Calculated properties

orthorhombic Ta₂VC₃ [Immm], (010) face, 8.7 Å thick film
functional: r²SCAN
specific surface energy: 1.51 J m⁻²

cubic Hf₄CN₃ [Pm3̄m]
functional: DFT-LDA
bulk modulus B: 300 GPa

tetragonal PbSnO₂ [P4mm]
functional: rev-vdW-DF2
calculated E_g: 0.74 eV

InAlSeTe [Pm]
functional: PET-OMat-S+D3(BJ) (machine-learned potential)
bulk modulus B: 27 GPa